{"compound": "tetragonal rutile SnO2", "system": "Cr-for-Sn substitution, charge +2, spin 1, about C2v symmetry", "method": "HSE06", "summed spin population Σρ(Cr) [electrons]": 1.19, "summed spin population Σρ(O) [electrons]": 0.79, "summed spin population Σρ(Sn) [electrons]": 0.02}
{"compound": "zinc-blende SiGe", "space_group": "F-43m", "system": "interstitial Cr, an ordered alloy, charge +1, spin 5/2, about Td symmetry", "method": "DD-PBE0 on HSE06 geometries", "summed spin population Σρ(Cr) [electrons]": 3.84, "summed spin population Σρ(Ge) [electrons]": 0.54, "summed spin population Σρ(Si) [electrons]": 0.62}
{"compound": "B1 MgO", "system": "Cr-for-Mg substitution, charge 0, spin 2, about D4h symmetry", "method": "DD-PBE0 on HSE06 geometries", "summed spin population Σρ(Cr) [electrons]": 3.68, "summed spin population Σρ(Mg) [electrons]": 0.03, "summed spin population Σρ(O) [electrons]": 0.29}